Simulation summary

With PBE0, we obtain for In4 S1 Se2 Te1 (P3m1) (P3m1 configuration, 25% heteroatomic pairs) a theoretical band gap of 1.57 eV. With DFT-PBE, we obtain for Rh2Co4Ni (Imm2) (-2.4% biaxial strain in the (100) plane) a volume of 11.6 Å³/atom. With DFT-r2SCAN, we obtain for a freestanding sheet of Se4 Sn1 V1 (remark: doubtful) a spin polarisation near the Fermi level of 64.59 % and a largest spin moment on one atom of 1.265 μB. With PBE+D2, we obtain for dhcp Ag (initially P63/mmc) a density of states within about 0.2 eV of the Fermi level of 0.280 states/eV per atom and a mean Fermi velocity of 13.54 10⁵ m/s. Calculations on Ca5 Ge3 H1 (I4/mcm) (+6.75% shear, axes [100] and [001]) with PBE+D3(BJ) (remark: doubtful) yield a density of states within about 0.4 eV of the Fermi level of 0.416 states/eV per atom. With r2SCAN+rVV10, we obtain for Si8 Ta1 Ti2 Zr1 (C222) (remark: doubtful: it includes the strain energy of another functional's geometry) an energy of formation of -0.51 eV/atom. Calculations on Au2 Cu1 In1 Sn4 (P2/m) (uniaxial strain ε = +0.75% along [100]) with MACE-MPA-0 (machine-learned potential) yield a volume of 24.4 Å³/atom. Calculations on O2 Si1 (P6222) (+3% axial strain along [0001] at fixed cross-section) with non-SCC DFTB (tight binding) yield an energy relative to the unstrained cell of 7.645 meV/atom and a uniaxial stress, positive in tension of 6.206 GPa. Calculations on Ba1 Nb2 O6 Sr1 (Fm-3m) ((001)-plane biaxial strain: -0.75%) with DFT-PBE yield a volume of 13.5 Å³/atom. With DFT-HSE06, we obtain for Hf1 O6 Sn1 Sr2 (P4/mmm) a theoretical smallest direct gap of 5.130 eV. Calculations on Co2 Mo1 (Fd-3m) (keeping the NbCo2 lattice) with WC yield a net moment of 0.52 μB/atom. Calculations on Pb4 S1 Se2 Te1 (C2/m) (+2% axial strain along [010] at fixed cross-section) with DFT-PBE yield a mean electron mass of 0.13 m_e.